## CuAl₂ (I4/mcm), Ru_Cu + O_i defect complex, θ phase structure, 96-site supercell, 5.71 Å apart, sharing no host neighbours, O beside 4 Al
r2SCAN results
shortest O-Al interatomic distance: 1.91 angstrom